Simulation summary

Rh2Si (Pnma, no. 62) was studied in r²SCAN+rVV10, where its E_f equals -0.75 eV atom⁻¹.
disodium ditungstate (Cmce, no. 64) was studied in r²SCAN+D4, where its E_f equals -2.35 eV atom⁻¹. Measurements on Na2W2O7 (Cmce) find a formation enthalpy of -2485 kJ/mol.
Ba3InS4Cl (I4/mcm, no. 140) was studied in revPBE+D3, where its E_f equals -1.93 eV atom⁻¹.
Within PBE, rock-salt SrTe (Fm-3m) is found to have an E_f of -1.75 eV atom⁻¹.
Within r2SCAN, chalcopyrite AgInSe2 (I-42d) is found to have an E_f of -0.54 eV atom⁻¹. As measured, it has a formation enthalpy of -241.8 kJ/mol.
Within r2SCAN, Hg3Se2Br2 (C2/m, no. 12) is found to have an E_f of -0.45 eV atom⁻¹.
Cs2Ag2TiS4 (P42/mcm, no. 132) was studied in PBEsol, where its E_f equals -1.04 eV atom⁻¹.
CsCeCdSe3 (Cmcm, no. 63) was studied in B3LYP, where its E_f equals -1.67 eV atom⁻¹.